{"formula": "organosilicate glass (SiCOH) with two methyl groups to three Si (modelled as Si27C18O45H54)", "case": "reaction Si-CH3 + H2 → Si-H + CH4 of one molecule with one Si-CH3 bond, at one 1.84 Å bond picked for a low product, with the attacked Si bonded to 3 O and 1 C, and the leaving C to 3 H and 1 Si at angles of 107°, 112° and 113° to the bond, in the product", "xc": "r²SCAN+rVV10", "remark": "the glass is a bond-switching model", "distance of the molecule's attacking hydrogen atom from the attacked silicon atom [Å]": 1.47}
{"formula": "F-doped silicon oxide (SiOF) with 7 at.% F (amorphous Si36F8O68 model)", "case": "reaction Si-F + H2 → Si-H + HF of one molecule with one Si-F bond, at one 1.59 Å bond picked for a low transition state, with the attacked Si bonded to F at 1.59, O at 1.60, O at 1.60 and O at 1.62 Å, and the leaving F to 1 Si, in the product", "xc": "r²SCAN+rVV10", "remark": "the glass is a bond-switching model", "distance of the molecule's attacking hydrogen atom from the attacked silicon atom [Å]": 1.47}
{"formula": "hydrogenated amorphous silicon carbonitride (a-SiCN:H, 39 at.% H, Si36N22C28H54 cell)", "case": "reaction Si-CH3 + H2 → Si-H + CH4 of one molecule with one Si-CH3 bond, at one 1.85 Å bond picked for a low product, with the attacked Si bonded to 2 N and 2 C, and the leaving C to 3 H and 1 Si at angles of 108°, 110° and 114° to the bond, in the product", "xc": "r²SCAN+rVV10", "remark": "the glass is a bond-switching model", "distance of the molecule's attacking hydrogen atom from the attacked silicon atom [Å]": 1.49}
{"formula": "hydrogenated amorphous silicon carbide (a-SiC:H, 42 at.% H, Si40C44H60 cell)", "case": "reaction Si-CH3 + H2 → Si-H + CH4 of one molecule with one Si-CH3 bond, at one 1.88 Å bond picked as typical, with the attacked Si bonded to 4 C, and the leaving C to 3 H and 1 Si at angles of 106°, 108° and 120° to the bond, in the product", "xc": "r²SCAN+rVV10", "remark": "the glass is a bond-switching model", "distance of the molecule's attacking hydrogen atom from the attacked silicon atom [Å]": 1.50}
{"formula": "amorphous SiO2 network averaging 1/6 OH group per Si atom (model stoichiometry Si36O75H6)", "case": "reaction Si-OH + H2 → Si-H + H2O of one molecule with one Si-OH bond, at one 1.62 Å bond picked as typical, with the attacked Si bonded to 4 O, and the leaving O to 1 H and 1 Si at an angle of 116° to the bond, in the product", "xc": "r²SCAN+rVV10", "remark": "the glass is a bond-switching model", "distance of the molecule's attacking hydrogen atom from the attacked silicon atom [Å]": 1.46}
{"formula": "organosilicate glass (SiCOH) with CH3/Si = 1 (Si22C22O33H66 model)", "case": "reaction Si-CH3 + H2 → Si-H + CH4 of one molecule with one Si-CH3 bond, at one 1.85 Å bond picked for a low product, with the attacked Si bonded to 3 O and 1 C, and the leaving C to 3 H and 1 Si at angles of 110°, 110° and 113° to the bond, in the product", "xc": "r²SCAN+rVV10", "remark": "the glass is a bond-switching model", "distance of the molecule's attacking hydrogen atom from the attacked silicon atom [Å]": 1.48}